N12-SX gives a (100) slab of Cs₂MgSnTe₄ [I-42m] (4.5 Å thick film) (remark: doubtful: it includes the strain energy of another functional's geometry) a surface energy of 0.16 J/m².
r2SCAN+rVV10 gives Cr_Mn in KMnCl₃ [P-1] (sublattice concentration 1/6) a net spin moment of the cell of 1 μB and a largest spin moment on one atom of 4.385 μB.
DFT-LDA gives a (010) slab of Ga₃AlN₂As₂ [Cm] (3.5 Å thick film) (remark: doubtful: it includes the strain energy of another functional's geometry) a surface energy of 0.26 J/m².
PBEsol+DMFT predicts that BiFeO3 [R-3c] has a largest lasting moment of a d shell in the paramagnet of 4.666 μB and a largest instantaneous moment of a d shell of 4.697 μB.
r2SCAN meta-GGA predicts that Sb_Te (next to 2 Hf and 1 Pt) in a sheet of Hf₂PtSe₄Te₂ (sublattice concentration 1/10) has a lattice constant a of 3.788 Å, a lattice constant b of 19.43 Å, a height between the outermost atoms of 3.526 Å, a mean distance from the doped site to its 3 nearest neighbours of 2.901 Å and a change in area per atom of -0.850 %.
r2SCAN+D3(BJ) gives AsSeCl [P3m1] a hole mass (harmonic mean over directions) of 0.854 m_e, a shear modulus (Hill average) of 18.69 GPa, a Young's modulus (Hill average) of 46.79 GPa, an elastic constant C11 of 91.89 GPa, an elastic constant C12 of 26.07 GPa and an elastic constant C13 of 12.45 GPa.
SevenNet-l3i5 (machine-learned potential) predicts that Sb_Nb (next to 3 C and 3 N) in Nb₂MoCN₂ [P3m1] (sublattice concentration 1/8) has a substitution energy of 3.54 eV.
r2SCAN+rVV10 predicts that the (100) surface of ScAlN2 [P4/nmm] (12.3 Å film) has an ionization potential of 4.05 eV.